Computed values

With RPBE, we obtain for Li₂IrIn [F4̄3m] (remark: not checked against measurements) a ballistic conductance per unit area across the (001) plane of 0.635 ×10¹⁵ S/m², a ballistic conductance per unit area across the (110) plane of 0.611 ×10¹⁵ S/m², a ballistic conductance per unit area across the (111) plane of 0.608 ×10¹⁵ S/m² and an average Sharvin conductance per unit area over all plane orientations of 0.621 ×10¹⁵ S/m². With DFT-PBEsol, we obtain for CsCl-type ZrOs (r2SCAN lattice parameters and atomic positions) a ballistic conductance per unit area across the (001) plane of 0.409 ×10¹⁵ S/m², a ballistic conductance per unit area across the (110) plane of 0.423 ×10¹⁵ S/m² and a ballistic conductance per unit area across the (111) plane of 0.430 ×10¹⁵ S/m². With r2SCAN + spin-orbit coupling, we obtain for Pd2Sb [Cmc21] (r2SCAN structure, axes a < c < b) a ballistic conductance per unit area across the (001) plane of 0.248 ×10¹⁵ S/m², a ballistic conductance per unit area across the (100) plane of 0.280 ×10¹⁵ S/m², a ballistic conductance per unit area across the (010) plane of 0.254 ×10¹⁵ S/m², a ballistic conductance per unit area across the (110) plane of 0.280 ×10¹⁵ S/m², a ballistic conductance per unit area across the (101) plane of 0.274 ×10¹⁵ S/m² and a ballistic conductance per unit area across the (011) plane of 0.253 ×10¹⁵ S/m². With r2SCAN + spin-orbit coupling, we obtain for C49 ZrSi₂ (remark: not checked against measurements) a ballistic conductance per unit area across the (001) plane of 0.371 ×10¹⁵ S/m², a ballistic conductance per unit area across the (100) plane of 0.329 ×10¹⁵ S/m², a ballistic conductance per unit area across the (010) plane of 0.207 ×10¹⁵ S/m², a ballistic conductance per unit area across the (110) plane of 0.325 ×10¹⁵ S/m², a ballistic conductance per unit area across the (101) plane of 0.343 ×10¹⁵ S/m² and a ballistic conductance per unit area across the (011) plane of 0.366 ×10¹⁵ S/m². Calculations on Heusler Ni₂ZrAl with DFT-PBEsol (remark: not checked against measurements; the lattice has imaginary phonons at 295 K in one or more functionals) yield a ballistic conductance per unit area across the (001) plane of 0.713 ×10¹⁵ S/m², a ballistic conductance per unit area across the (110) plane of 0.794 ×10¹⁵ S/m², a ballistic conductance per unit area across the (111) plane of 0.863 ×10¹⁵ S/m² and an average Sharvin conductance per unit area over all plane orientations of 0.801 ×10¹⁵ S/m². With DFT-PBEsol, we obtain for 6R-CaSi₂ [R3̄m] (r2SCAN lattice parameters and atomic positions) a ballistic conductance per unit area across the (0001) plane of 0.117 ×10¹⁵ S/m², a ballistic conductance per unit area across the (101̄0) plane of 0.206 ×10¹⁵ S/m², a ballistic conductance per unit area across the (112̄0) plane of 0.205 ×10¹⁵ S/m² and a ballistic conductance per unit area across the (101̄1) plane of 0.208 ×10¹⁵ S/m². With DFT-PBEsol, we obtain for YRuSi [Pnma] (r2SCAN structure, axes b < a < c) a ballistic conductance per unit area across the (001) plane of 0.445 ×10¹⁵ S/m², a ballistic conductance per unit area across the (100) plane of 0.319 ×10¹⁵ S/m², a ballistic conductance per unit area across the (010) plane of 0.554 ×10¹⁵ S/m², a ballistic conductance per unit area across the (110) plane of 0.498 ×10¹⁵ S/m², a ballistic conductance per unit area across the (101) plane of 0.383 ×10¹⁵ S/m² and a ballistic conductance per unit area across the (011) plane of 0.528 ×10¹⁵ S/m². With DFT-HSE06, we obtain for rocksalt SnSb [Fm3̄m] (r2SCAN lattice parameters and atomic positions) (remark: without dispersion, so weakly bound layers or chains may lie too far apart) a ballistic conductance per unit area across the (001) plane of 0.665 ×10¹⁵ S/m², a ballistic conductance per unit area across the (110) plane of 0.765 ×10¹⁵ S/m² and a ballistic conductance per unit area across the (111) plane of 0.817 ×10¹⁵ S/m².